First-principles data

| formula | symmetry | method | remark | formation energy per atom [eV per atom] |
|---|---|---|---|---|
| PtPdGeSi | P21 | PBEsol | doubtful: it includes the strain energy of another functional's geometry | -0.42 |
| monoclinic Sn2SH2 | C2/m | rev-vdW-DF2 | - | -0.04 |